First-principles data

Rb₃K₄Mg₈Ga₈(NO)F₄₈·H₂O (P1, #1) by r2SCAN => net moment 0.00 μB/atom